DFT results

According to OFR2, ScZrZn<sub>6</sub> [P-6m2] (at the lattice parameters of YZrZn<sub>6</sub>) has a density of states within about 0.2 eV of the Fermi level of 0.466 states/eV per atom. According to PBEsol, Pb<sub>2</sub>Ge<sub>2</sub>PAs<sub>3</sub> [C2] has a density of states within about 0.2 eV of the Fermi level of 0.128 states/eV per atom. According to HSE06, Pb2Cd2S3Se [R-3m] has a calculated band gap of 1.18 eV. At the r2SCAN level, RbHS [P2<sub>1</sub>/m] (at the lattice parameters of CsHS) shows a lowest optical phonon at the zone centre (negative if imaginary) of 39.54 cm⁻¹, a mean electronic relative permittivity of 2.457 and a long-wavelength refractive index (mean over directions) of 1.567. According to PET-OMat-S (machine-learned potential), V<sub>3</sub>Mo<sub>3</sub>Sb<sub>2</sub> [R32] has an elastic constant C44 of 100.0 GPa, a Poisson's ratio (Hill average) of 0.288, a longitudinal speed of sound in a polycrystal of 5.975 km/s, a transverse speed of sound in a polycrystal of 3.263 km/s and an elastic Debye temperature of 431.8 K. At the r2SCAN level, WNiGa [P-62m] shows a volume of 13.3 Å³ per atom. At the PBEsol level, Cd3Mg2SeTe4 [I-4m2] shows an elastic Debye temperature of 173.1 K. At the SevenNet-0 (machine-learned potential) level, SiGe<sub>3</sub>N<sub>4</sub>O<sub>2</sub> [P1] shows a volume of 13.7 Å³ per atom.